First-principles data

- PbTe2(110) (space group Pa-3), a half-occupied layer of Pb2Te2 termination above Te, from the bulk band edges: HSE ionization energy 4.20 eV
- VAg3Se3S (space group R3m), F on the S site: r2SCAN+rVV10 with HSE06 band edges transition level above valence band (+1/0) 0.10 eV, transition level below conduction band (+1/0) 1.45 eV, transition level above valence band (0/-1) 1.41 eV, transition level below conduction band (0/-1) 0.14 eV
- Re2SrO8 (space group P-3m1): r2SCAN+rVV10 nearest neighbours (Re–O) 1.71 Å, nearest neighbours (Sr–O) 2.49 Å
- TaPtAl (space group F-43m), (100) surface, ending in TaAl over Pt: r²SCAN work function 4.16 eV
- Ga6Ca5O14 (space group Cmc2_1), Mg on the Ga site, site 8b at 0.24 0.1 0.27: r2SCAN with HSE06 band edges zero phonon line (electron capture at charge 0) 3.39 eV, relaxation energy (electron capture at charge 0) 1.22 eV, mean phonon energy (electron capture at charge 0) 53 meV, lower bound on the Huang Rhys factor (electron capture at charge 0) 22.9, classical barrier to nonradiative capture (electron capture at charge 0) 0.97 eV, emission peak if radiative (electron capture at charge 0) 2.18 eV
- V2Te2O9 (space group P21/c), N on O's site, site 4e at 0.19 0.64 0.95: HSE transition level above valence band (+3/+2) 1.09 eV, transition level below conduction band (+3/+2) 2.15 eV
- Ta2MgSr3O9(01-12) (space group P-3m1), a half-occupied layer of O termination above SrTaO: r²SCAN surface energy 1.12 J/m2
- SrSiN2 (space group P2_1/c), Sr-site vacancy, in the growth that favours it most: r2SCAN with HSE06 band edges formation energy with Fermi level in mid gap 1.62 eV
- monoclinic Ga2O3, Pb on the Ga site, site 4i at 0.34 0 0.19: HSE (remark: further charges may be stable) transition level above valence band (+1/-1) 3.40 eV, transition level below conduction band (+1/-1) 0.81 eV
- SrFe3P4O14(010) (space group P2_1/c), O (out of FeO2) termination above O, P, O, FeO (out of FeO2) and O, from the bulk band edges: r2SCAN+U ionization energy 7.26 eV
- KAsO3(001) (space group P2_12_12_1), O termination above K: r²SCAN filled surface states above valence top 0.22 eV, tensile surface stress averaged over directions 0.1 N/m
- Rh4ThB4(101) (space group P4_2/nmc), a half-occupied layer of Th2B2 termination above Rh: r²SCAN tensile surface stress averaged over directions 2.6 N/m
- half-Heusler PtDySb, C on the Sb site: HSE (remark: 4f levels left out) transition level above valence band (0/-1) 0.01 eV, transition level below conduction band (0/-1) 0.76 eV
- tetragonal FeLaAsO(113), a half-occupied layer of Fe2As2 termination above La, 2 O, La, Fe2As2 and La: r²SCAN empty surface states below conduction bottom 0.15 eV, tensile surface stress averaged over directions 0.4 N/m
- C2H16N4O18P2U2 (space group P-1), (01-1) surface, ending in O over OHN: r2SCAN+rVV10 surface energy 0.17 J/m2
- Zn2Cd3TeSe4(010) (space group Imm2), CdTe termination above CdSe, from the bulk band edges: r2SCAN+rVV10 electron affinity 4.43 eV